{"formula": "BeTe", "sg": "Fm-3m", "experiment": "BeTe (F-43m): bulk modulus = 66.8 GPa", "xc": "GFN1-xTB (tight binding)", "bulk elastic modulus [GPa]": 103}